Simulation summary

formula	case	functional	remark	²⁹Si isotropic hyperfine coupling constant [MHz]	A_dip(²⁹Si) (A∥ = A_iso + 2A_dip) [MHz]
4H-SiC	O–Mg complex (O_C–Mg_Si), 4H polytype, charge -1, spin 1/2, on the hexagonal site of C and the quasi-cubic site of Si, about Cs symmetry, nucleus: Si with 3 C at 1.84 Å, with the most spin	DD-PBE0 on HSE06 geometries	the isotropic part lacks core polarization	-94.9	-50.5
Si	Na–Au complex (Na_i–Au_Si), charge -1, spin 1/2, about C1 symmetry, nucleus: Si with 4 Si at 2.35 to 2.36 Å, 3.83 Å from the atom with the most spin	HSE06 hybrid DFT	the isotropic part lacks core polarization	-22.0	-3.55